First-principles data

monoclinic ordered PbCuCrTe0.5S2.5 [No. 6]; mBJ; magnetic moment per atom 0.50 μB per atom
TiNbCo5Ni [Pmm2]; MS1 (remark: doubtful); magnetic moment per atom 0.45 μB per atom